## α-cristobalite SiO2(101) with 4.9 F per nm², ligand transfer F* + WCl6 → Cl* + WFCl5, which hands Cl to a top Si atom (originally bonded to 3 O and 1 F), 1.63 nm² cell
ωB97M-V//r2SCAN+rVV10 results
remark: r2SCAN+rVV10 missed its lab check on barriers
activation energy E$_a$, referenced to the adsorbed state: 1.72 eV
energy of the TS referenced to the separated reactants: 1.26 eV
reverse activation energy from the adsorbed products: 1.50 eV
E$_a$,overall (largest rise from any state to a later one, incl. desorption): 1.72 eV

## (2×1)-reconstructed Ge(100) surface with each dimer atom capped by a single H, etch step (*Ge)GeF3 + HF(g) + NH3(g) → *GeH + GeF4(g) + NH3(g) (HF breaking the last Ge-Ge back bond, with NH3 as the proton's relay; once the site has reacted with 2 HF), 1.28 nm² cell
HSE06-D3(BJ)//r2SCAN+rVV10 results
remark: r2SCAN+rVV10 missed its lab check on barriers; a higher saddle may lie on the way; the saddle covers only part of the step
forward barrier from the adsorbed state: 1.59 eV
ΔE‡ measured from the separated reactants: 0.51 eV
effective activation energy E$_a$,eff (largest rise from any state to any subsequent state, desorption included): 1.62 eV

## bare Si(111)-(2×2) with adatoms and rest atoms, etch step CHF3(g) → CF2 (on 2 Si) + F (on 1 Si) + H (on 1 Si), with the surface's Si-Si parted (CHF3 breaking its C-F bond), 1.54 nm² cell
HSE06-D3(BJ)//r2SCAN+rVV10 results
remark: not checked against measurements
activation energy E$_a$, referenced to the adsorbed state: 1.08 eV
energy of the TS referenced to the separated reactants: 0.81 eV
reverse activation energy: 3.66 eV
largest cumulative energy rise between any state and a later one on the reaction pathway: 1.08 eV